Calculated properties

r2SCAN on HSE06 geometries predicts that interstitial H next to a Si vacancy in 3C-carborundum (3C polytype, charge -1, spin 1, about C3v symmetry, nucleus: C with 1 H at 1.10 Å and 3 Si at 1.86 Å, 3.31 Å from the atom with the most spin) (remark: in a test radical the isotropic part was over 25% off the all-electron value) has an isotropic ¹³C hyperfine coupling constant of -4.82 MHz and a b(¹³C) (where A∥ = a + 2b) of -0.05 MHz.